First-principles data

DFT (r2SCAN) gives an O atom (bonded to 2 Ga and 1 Zn; 3.91 Å from the defect) at interstitial H (charge +1; as a hydroxyl; nearest metals Zn at 2.5 Å, In at 2.7 Å, Ga at 3.2 Å, Ga at 3.4 Å and Zn at 3.5 Å) in low-density non-crystalline InGaZnO4 (mass density 5.24 g/cm³) (remark: such values missed their lab check; a learned potential made the glass) a nuclear quadrupole coupling constant C_Q of ¹⁷O of 6.01 MHz and an electric field gradient asymmetry parameter of 0.24.